Relaxed structures from a DFT study of interstitial H at the Ga core of the perfect 60° dislocation in GaAs (F-43m)

They can include metastable forms and reference structures, such as a clean host or a free molecule. Learned potentials proposed many of the starting structures, and made any amorphous part.

The defect in the dipole's cell (As288Ga288H, net moment 1 μB), relaxed in r2SCAN:
577
Lattice="18.9511 -19.7375 -0.8986 22.6495 19.7375 0.508 0 0 16.0337" pbc="T T T"
As 24.748 -0.447 -0.24
As 23.005 -3.716 0.011
Ga 18.334 -2.88 -0.001
Ga 25.307 -2.873 0.012
Ga 23.175 -6.177 0.141
As 16.099 -3.754 0.087
As 20.649 -16.857 0.21
Ga 23.029 -16.023 0.207
As 23.191 -13.557 0.237
As 25.607 -10.273 0.231
Ga 20.926 -9.454 0.223
As 20.869 -6.995 0.163
As 27.957 -6.917 0.206
Ga 16.267 -6.193 0.224
As 30.342 -3.429 0.175
Ga 16.134 -16.031 0.269
As 16.278 -13.579 0.327
Ga 25.555 -12.764 0.252
Ga 18.582 -12.739 0.266
As 18.622 -10.285 0.267
Ga 27.953 -9.437 0.27
Ga 30.3 -5.989 0.269
Ga 14.07 -9.476 0.388
As 14.012 -7.055 0.392
Ga 11.644 -3.018 0.418
As 11.138 -0.643 0.386
As 11.786 -10.28 0.514
Ga 32.892 -2.761 0.478
Ga 9.473 -6.367 0.624
As 7.159 -7.045 0.729
As 9.47 -3.985 0.747
As 33.621 -0.354 0.66
As 40.437 -0.436 0.661
Ga 35.999 0.435 0.668
As 36.475 2.867 0.837
Ga 5.17 -2.854 0.878
Ga 1.207 0.444 1.048
Ga 30.08 0.929 1.024
Ga 32.135 4 0.99
Ga 34.446 7.055 0.962
As 5.712 -0.439 1.074
Ga 8.137 0.331 1.069
As 8.823 2.744 1.139
As 32.129 6.384 1.063
As 29.858 3.29 1.229
Ga 29.81 10.285 1.17
Ga 11.357 3.45 1.266
As 11.314 6.002 1.251
Ga 13.65 6.922 1.328
Ga 27.547 7.095 1.266
As 13.656 9.444 1.275
As 27.514 9.512 1.273
Ga 16.001 10.268 1.349
Ga 25.328 13.593 1.345
Ga 25.446 3.741 1.409
As 18.403 6.151 1.411
As 25.307 6.188 1.363
Ga 20.709 6.982 1.409
As 20.667 9.443 1.379
Ga 22.971 10.281 1.357
As 23.026 12.739 1.382
As 16.063 12.757 1.35
Ga 18.423 13.554 1.396
As 25.502 16.044 1.421
As 14.444 -0.544 1.545
As 16.25 2.834 1.465
As 23.208 2.862 1.514
Ga 18.553 3.685 1.496
As 18.624 16.019 1.454
Ga 20.999 16.865 1.464
As 28.204 -0.367 1.744
Ga 16.672 0.385 1.669
Ga 23.604 0.422 1.745
As 21.351 -0.441 1.756
As 19.516 -3.718 2.025
Ga 21.79 -2.882 1.986
As 26.598 -3.654 2.061
Ga 14.931 -2.929 2.073
Ga 28.94 -2.754 2.092
Ga 19.542 -16.019 2.223
Ga 22.041 -12.732 2.242
As 22.092 -10.267 2.229
Ga 24.422 -9.452 2.225
As 17.418 -7.015 2.229
As 24.386 -6.977 2.161
Ga 19.696 -6.172 2.16
Ga 26.712 -6.134 2.185
As 17.207 -16.881 2.26
As 19.711 -13.562 2.263
Ga 15.179 -12.731 2.346
As 29.117 -10.318 2.293
Ga 17.481 -9.461 2.277
As 31.473 -6.887 2.304
As 15.197 -10.297 2.376
Ga 12.869 -6.263 2.414
Ga 33.852 -6.127 2.449
As 12.749 -3.851 2.401
H 31.119 0.553 2.368
Ga 10.637 -9.518 2.543
As 34.017 -3.641 2.5
As 10.612 -7.12 2.601
Ga 36.456 -2.865 2.565
As 36.995 -0.437 2.688
Ga 39.372 0.422 2.679
Ga 32.768 0.745 2.658
Ga 6.072 -6.204 2.758
Ga 8.46 -3.093 2.793
As 6.158 -3.774 2.857
Ga 35.456 3.784 2.856
As 35.534 6.208 2.942
As 2.277 -0.414 3.046
As 33.143 3.108 2.971
As 9.05 -0.727 3.095
Ga 4.654 0.438 3.077
As 5.207 2.865 3.108
Ga 7.655 3.621 3.138
Ga 30.985 7.122 3.099
As 7.76 6.113 3.162
Ga 10.139 6.89 3.234
As 30.962 9.523 3.152
As 12.667 2.705 3.309
Ga 28.725 3.938 3.273
As 28.7 6.343 3.263
Ga 12.486 10.319 3.257
Ga 26.386 10.318 3.293
As 26.421 12.751 3.335
Ga 13.146 0.234 3.428
As 26.576 2.926 3.442
Ga 14.987 3.635 3.426
As 14.877 6.122 3.356
As 21.878 6.161 3.42
Ga 17.205 6.964 3.401
Ga 24.157 7.007 3.371
As 17.178 9.442 3.362
As 24.109 9.457 3.355
Ga 19.507 10.262 3.383
As 19.571 12.728 3.397
Ga 21.9 13.564 3.396
Ga 24.434 16.891 3.442
As 19.764 2.857 3.526
Ga 22.038 3.705 3.502
As 22.098 16.022 3.459
As 17.893 -0.447 3.723
Ga 20.151 0.41 3.718
Ga 27.063 0.522 3.716
As 24.836 -0.42 3.781
As 23.015 -3.704 4.02
Ga 18.334 -2.881 4.008
Ga 25.319 -2.859 4.021
Ga 23.18 -6.168 4.149
As 16.098 -3.755 4.096
As 20.649 -16.857 4.219
Ga 23.029 -16.023 4.216
As 23.19 -13.557 4.245
As 25.606 -10.274 4.239
Ga 20.927 -9.451 4.231
As 20.874 -6.99 4.172
As 27.955 -6.919 4.213
Ga 16.266 -6.195 4.233
As 30.325 -3.431 4.181
Ga 16.12 -16.034 4.273
As 16.273 -13.581 4.336
Ga 25.555 -12.765 4.261
Ga 18.579 -12.739 4.274
As 18.622 -10.284 4.276
Ga 27.952 -9.439 4.278
Ga 30.295 -5.989 4.275
Ga 14.067 -9.48 4.396
As 14.01 -7.059 4.4
Ga 11.644 -3.018 4.427
As 11.139 -0.643 4.396
As 11.783 -10.289 4.522
Ga 32.858 -2.744 4.485
Ga 9.473 -6.367 4.633
As 7.16 -7.046 4.738
As 40.441 -0.439 4.672
As 33.476 -0.314 4.71
Ga 35.91 0.446 4.69
As 9.47 -3.985 4.755
As 36.452 2.868 4.843
Ga 5.17 -2.855 4.887
Ga 32.123 3.97 5.043
Ga 34.443 7.043 4.971
As 5.712 -0.439 5.082
Ga 8.138 0.331 5.077
Ga 1.209 0.445 5.056
As 8.824 2.744 5.148
As 32.129 6.359 5.073
As 29.892 3.126 5.216
Ga 29.811 10.285 5.181
Ga 11.357 3.45 5.274
As 11.314 6.002 5.259
Ga 13.65 6.923 5.336
Ga 27.549 7.1 5.281
As 13.655 9.445 5.283
As 27.515 9.515 5.285
Ga 25.434 3.747 5.445
As 18.404 6.151 5.42
As 25.308 6.193 5.376
Ga 20.709 6.981 5.42
As 20.667 9.443 5.389
Ga 16 10.269 5.356
Ga 22.972 10.28 5.367
As 23.026 12.738 5.392
As 16.062 12.758 5.358
Ga 18.423 13.554 5.404
Ga 25.329 13.591 5.357
As 25.503 16.043 5.431
As 16.252 2.834 5.474
As 23.203 2.861 5.526
Ga 18.554 3.685 5.505
As 18.623 16.018 5.462
Ga 20.999 16.863 5.473
As 14.444 -0.545 5.555
Ga 16.672 0.385 5.679
Ga 23.62 0.422 5.74
As 21.363 -0.44 5.76
As 28.27 -0.356 5.778
As 19.519 -3.716 6.033
Ga 21.794 -2.88 5.994
As 26.603 -3.654 6.069
Ga 14.931 -2.93 6.082
Ga 28.947 -2.768 6.123
Ga 30.252 0.909 6.098
Ga 19.536 -16.02 6.229
Ga 22.039 -12.732 6.249
As 22.092 -10.267 6.238
Ga 24.423 -9.451 6.233
As 17.42 -7.013 6.237
As 24.388 -6.975 6.169
Ga 19.698 -6.17 6.168
Ga 26.714 -6.134 6.193
As 17.198 -16.881 6.264
As 19.709 -13.562 6.271
As 29.117 -10.317 6.302
Ga 17.482 -9.459 6.286
As 31.473 -6.885 6.31
Ga 15.18 -12.728 6.356
As 15.198 -10.294 6.385
Ga 12.869 -6.265 6.422
As 12.749 -3.853 6.41
Ga 33.85 -6.121 6.454
As 34.01 -3.634 6.497
Ga 10.637 -9.521 6.551
As 10.612 -7.123 6.609
Ga 36.449 -2.864 6.568
As 36.972 -0.433 6.679
Ga 39.357 0.423 6.676
Ga 6.072 -6.206 6.768
Ga 8.46 -3.095 6.802
Ga 32.562 0.735 6.783
As 6.158 -3.775 6.866
Ga 35.463 3.791 6.874
As 33.173 3.085 7.002
As 35.538 6.213 6.955
As 9.049 -0.728 7.104
As 2.278 -0.413 7.053
Ga 4.656 0.439 7.085
As 5.208 2.866 7.116
Ga 7.655 3.622 7.146
Ga 30.992 7.115 7.107
Ga 28.756 3.92 7.234
As 7.76 6.113 7.17
Ga 10.139 6.891 7.242
As 30.963 9.517 7.16
As 12.666 2.704 7.317
As 28.71 6.325 7.261
Ga 12.485 10.32 7.265
Ga 26.39 10.309 7.309
As 26.423 12.745 7.346
Ga 13.144 0.233 7.436
Ga 14.986 3.635 7.433
As 14.876 6.122 7.364
As 21.88 6.159 7.431
Ga 17.204 6.964 7.409
Ga 24.158 7.008 7.385
As 17.177 9.442 7.37
As 24.11 9.457 7.366
Ga 19.506 10.262 7.391
As 19.57 12.728 7.405
Ga 21.899 13.563 7.404
Ga 24.433 16.894 7.449
As 19.764 2.857 7.537
As 26.595 2.917 7.45
Ga 22.038 3.703 7.516
As 22.098 16.022 7.467
As 17.899 -0.446 7.73
Ga 20.16 0.41 7.724
Ga 27.041 0.498 7.736
As 24.821 -0.432 7.79
As 23.015 -3.707 8.029
Ga 18.335 -2.88 8.016
Ga 25.321 -2.869 8.031
As 16.099 -3.754 8.104
As 20.646 -16.857 8.225
Ga 23.027 -16.023 8.222
As 25.606 -10.273 8.247
Ga 20.927 -9.451 8.24
As 20.873 -6.991 8.18
As 27.956 -6.919 8.222
Ga 16.267 -6.194 8.241
Ga 23.18 -6.17 8.158
As 30.336 -3.434 8.199
Ga 16.123 -16.034 8.285
As 16.275 -13.58 8.345
As 23.19 -13.556 8.253
Ga 25.554 -12.764 8.268
Ga 18.579 -12.739 8.283
As 18.623 -10.284 8.284
Ga 27.952 -9.438 8.287
Ga 30.298 -5.991 8.285
Ga 14.067 -9.48 8.405
As 14.011 -7.058 8.409
Ga 11.643 -3.02 8.435
As 11.137 -0.645 8.403
As 11.783 -10.289 8.532
Ga 32.876 -2.742 8.498
Ga 9.472 -6.371 8.641
As 7.159 -7.051 8.746
As 40.433 -0.436 8.67
As 33.52 -0.323 8.725
Ga 35.924 0.445 8.697
As 9.469 -3.988 8.764
Ga 5.17 -2.854 8.894
As 36.461 2.869 8.856
Ga 32.131 3.968 9.042
Ga 34.44 7.043 8.982
As 5.714 -0.439 9.09
Ga 8.139 0.331 9.085
Ga 1.204 0.445 9.06
As 32.128 6.357 9.087
As 8.824 2.744 9.156
As 29.894 3.119 9.218
Ga 29.811 10.279 9.189
Ga 11.357 3.45 9.283
As 11.314 6.002 9.267
Ga 13.65 6.923 9.344
Ga 27.565 7.064 9.294
As 13.655 9.445 9.29
As 27.521 9.489 9.294
As 18.401 6.151 9.427
As 25.312 6.186 9.385
Ga 20.707 6.982 9.426
As 20.665 9.443 9.396
Ga 15.999 10.27 9.363
Ga 22.969 10.281 9.375
As 23.025 12.738 9.399
As 16.061 12.759 9.362
Ga 18.422 13.555 9.41
Ga 25.327 13.597 9.361
As 25.502 16.047 9.437
As 16.249 2.834 9.481
As 23.215 2.86 9.535
Ga 18.551 3.685 9.513
Ga 25.452 3.741 9.455
As 18.62 16.02 9.466
Ga 20.996 16.864 9.479
As 14.442 -0.546 9.561
Ga 16.67 0.385 9.683
As 21.367 -0.439 9.77
As 28.276 -0.359 9.791
Ga 23.626 0.42 9.758
As 19.519 -3.716 10.042
Ga 21.794 -2.88 10.003
As 26.603 -3.656 10.08
Ga 14.93 -2.93 10.089
Ga 28.948 -2.77 10.132
Ga 30.277 0.891 10.077
Ga 19.541 -16.019 10.238
As 22.093 -10.267 10.246
Ga 24.423 -9.452 10.242
As 17.42 -7.013 10.245
As 24.388 -6.976 10.178
Ga 19.697 -6.171 10.176
Ga 26.714 -6.136 10.202
As 17.205 -16.881 10.274
As 19.711 -13.562 10.279
Ga 22.041 -12.732 10.258
As 29.117 -10.318 10.31
Ga 17.482 -9.459 10.294
As 31.473 -6.888 10.321
Ga 15.179 -12.729 10.364
As 15.198 -10.295 10.394
Ga 12.868 -6.266 10.431
As 12.748 -3.853 10.418
Ga 33.852 -6.128 10.462
As 34.017 -3.645 10.507
Ga 10.635 -9.523 10.56
As 10.611 -7.124 10.618
Ga 36.454 -2.866 10.578
As 36.991 -0.437 10.683
Ga 39.37 0.423 10.685
Ga 6.071 -6.204 10.773
Ga 8.46 -3.094 10.809
Ga 32.581 0.724 10.769
As 6.158 -3.774 10.873
Ga 35.457 3.79 10.881
As 33.169 3.08 11.01
As 35.537 6.211 10.964
As 9.05 -0.727 11.112
As 2.278 -0.412 11.057
Ga 4.655 0.439 11.091
As 5.207 2.866 11.123
Ga 30.99 7.112 11.118
Ga 7.655 3.621 11.154
As 7.76 6.113 11.178
As 30.961 9.514 11.17
As 12.666 2.705 11.325
Ga 28.787 3.863 11.288
As 28.723 6.284 11.282
Ga 10.139 6.89 11.251
Ga 12.485 10.318 11.274
Ga 26.385 10.319 11.3
As 26.42 12.752 11.347
Ga 13.145 0.234 11.444
Ga 14.986 3.635 11.442
As 14.876 6.122 11.372
As 21.877 6.16 11.435
Ga 17.203 6.965 11.417
Ga 24.156 7.005 11.39
As 17.177 9.442 11.377
As 24.109 9.456 11.371
Ga 19.505 10.262 11.399
As 19.57 12.728 11.412
Ga 21.898 13.565 11.411
As 19.763 2.858 11.541
As 26.602 2.908 11.467
Ga 22.038 3.704 11.52
As 22.098 16.023 11.472
Ga 24.433 16.894 11.456
As 17.89 -0.448 11.733
Ga 20.147 0.41 11.725
As 24.836 -0.43 11.805
Ga 27.067 0.494 11.762
As 23.014 -3.708 12.037
Ga 18.333 -2.881 12.023
Ga 25.319 -2.868 12.041
As 16.097 -3.756 12.111
As 20.65 -16.856 12.234
Ga 23.03 -16.023 12.231
Ga 20.927 -9.451 12.248
As 20.873 -6.991 12.188
As 27.955 -6.92 12.232
Ga 16.265 -6.196 12.249
Ga 23.179 -6.171 12.166
As 30.333 -3.439 12.209
Ga 16.129 -16.033 12.293
As 23.191 -13.557 12.261
Ga 25.555 -12.765 12.277
Ga 18.582 -12.739 12.291
As 18.623 -10.284 12.293
As 25.606 -10.274 12.256
Ga 27.952 -9.439 12.296
Ga 30.297 -5.993 12.294
As 16.277 -13.579 12.353
Ga 14.065 -9.482 12.413
As 14.009 -7.06 12.417
Ga 11.644 -3.018 12.443
As 11.138 -0.643 12.412
As 11.781 -10.293 12.541
Ga 32.872 -2.76 12.503
Ga 9.473 -6.367 12.648
As 40.448 -0.438 12.676
As 33.542 -0.346 12.701
Ga 35.95 0.445 12.7
As 7.159 -7.045 12.753
As 9.47 -3.985 12.771
Ga 5.169 -2.854 12.902
As 36.466 2.87 12.862
Ga 32.114 3.955 13.045
Ga 34.436 7.038 12.991
As 5.711 -0.438 13.098
Ga 8.136 0.331 13.093
Ga 1.213 0.445 13.068
As 32.123 6.348 13.097
As 8.823 2.744 13.164
Ga 29.809 10.286 13.193
As 29.914 3.041 13.294
Ga 11.357 3.45 13.291
As 11.314 6.002 13.276
Ga 27.546 7.099 13.27
As 13.655 9.444 13.3
As 27.512 9.514 13.286
As 18.402 6.152 13.435
As 25.309 6.184 13.388
Ga 13.649 6.922 13.353
Ga 20.708 6.982 13.435
As 20.666 9.444 13.404
Ga 16 10.267 13.372
Ga 22.97 10.282 13.381
As 23.025 12.739 13.407
As 16.063 12.755 13.372
Ga 18.423 13.552 13.418
Ga 25.328 13.594 13.369
As 25.501 16.045 13.446
As 16.25 2.834 13.489
As 23.208 2.863 13.539
Ga 18.552 3.686 13.52
Ga 25.45 3.735 13.467
As 18.627 16.016 13.473
Ga 21.002 16.863 13.487
As 14.444 -0.544 13.57
Ga 16.672 0.385 13.693
Ga 23.592 0.421 13.744
As 21.343 -0.444 13.766
As 28.287 -0.358 13.819
As 19.515 -3.719 14.049
Ga 21.789 -2.883 14.009
As 26.599 -3.659 14.089
Ga 14.932 -2.929 14.098
Ga 28.94 -2.764 14.137
Ga 19.544 -16.019 14.247
Ga 24.422 -9.454 14.25
As 24.386 -6.979 14.187
Ga 19.696 -6.172 14.184
Ga 26.711 -6.137 14.212
As 17.208 -16.88 14.282
As 19.712 -13.562 14.288
Ga 22.041 -12.733 14.266
As 22.092 -10.268 14.254
As 29.117 -10.318 14.319
Ga 17.483 -9.459 14.302
As 17.418 -7.014 14.253
As 31.474 -6.888 14.33
Ga 15.183 -12.727 14.372
As 15.198 -10.294 14.402
Ga 12.87 -6.263 14.439
As 12.749 -3.851 14.426
Ga 30.264 0.856 14.409
Ga 33.854 -6.131 14.472
As 34.023 -3.648 14.512
Ga 10.637 -9.516 14.566
As 10.613 -7.119 14.625
Ga 36.463 -2.869 14.584
As 37.018 -0.443 14.682
Ga 39.387 0.422 14.688
Ga 32.684 0.717 14.746
Ga 6.071 -6.204 14.782
Ga 8.46 -3.093 14.818
As 6.157 -3.774 14.882
Ga 35.476 3.793 14.892
As 33.182 3.088 15.008
As 35.541 6.214 14.972
As 9.049 -0.727 15.12
As 2.276 -0.412 15.07
Ga 4.654 0.438 15.101
As 5.207 2.866 15.132
Ga 30.98 7.127 15.116
Ga 7.655 3.621 15.163
Ga 28.752 3.973 15.231
As 7.76 6.113 15.187
As 30.962 9.527 15.175
As 12.667 2.705 15.334
As 28.688 6.366 15.264
Ga 10.139 6.89 15.259
Ga 12.486 10.318 15.283
Ga 26.388 10.313 15.313
As 14.877 6.122 15.381
As 21.88 6.16 15.444
Ga 17.204 6.965 15.426
Ga 24.158 7.008 15.394
As 17.178 9.442 15.387
As 24.109 9.458 15.378
Ga 19.507 10.262 15.408
As 19.57 12.728 15.422
As 26.422 12.748 15.358
Ga 21.899 13.565 15.421
Ga 13.145 0.234 15.453
As 26.611 2.898 15.464
Ga 14.987 3.635 15.45
Ga 22.036 3.702 15.527
As 22.098 16.023 15.484
Ga 24.433 16.893 15.466
As 19.762 2.858 15.55
As 17.895 -0.446 15.746
Ga 20.155 0.411 15.739
Ga 26.964 0.441 15.727
